PBEsol predicts that NiPd (space group P-6m2) (remark: without LO-TO splitting) has an ω_max(Γ) of 262 1/cm.